Computed values

NbInS2 [P-6m2] | HSE12s | calculated band-gap energy 0.00 eV
ZrTe5 [Cmcm], Sc_Zr, on 1 of 6 sublattice sites | HSE06+D3(BJ) | calculated highest occupied to lowest unoccupied eigenvalue gap 0.000 eV